compound	space group	theory	remark	formation energy [eV/atom]	measured
Mg2In6N	Fm-3m	HSE	-	0.23	-
trigonal La6TiNbBi10	P-31m, #162	r²SCAN	-	-0.89	-
LaW2Si2C	P4/mmm	rVV10	-	-0.33	-
cubic LiHfRhGe	F-43m, #216	PET-OMAD-S (machine-learned potential)	-	-0.73	-
MgGeZnSe3	P3m1	HSE	doubtful: it includes the strain energy of another functional's geometry	-0.68	-
GeSe	Pmma	mBEEF	doubtful: it includes the strain energy of another functional's geometry	-0.20	GeSe (Pnma): formation enthalpy = -50.3 kJ/mol, or -0.26066 eV/atom (298.15 K)
tetragonal MgCu2SnSe4	I-4, #82	GGA-PBEsol	-	-0.49	-
tetragonal ordered Cs0.25Rb0.25K0.5CaP	I4mm, #107	SevenNet-l3i5 (machine-learned potential)	-	-0.79	-